WO3 [P-421m], Te substituting for W, 1 in 8 by r2SCAN => lattice constant a 7.600 Å, lattice constant c 3.822 Å, mean distance from the doped site to its 6 nearest neighbours 1.905 Å, change in volume per atom -1.070 %
AgZn2AlS4 [I-42m] by PBEsol => lattice constant a 5.477 Å, lattice constant c 10.64 Å, density 4.098 g/cm³, mean distance to the nearest neighbour 2.306 Å, mean distance from Zn to its 4 nearest neighbours 2.332 Å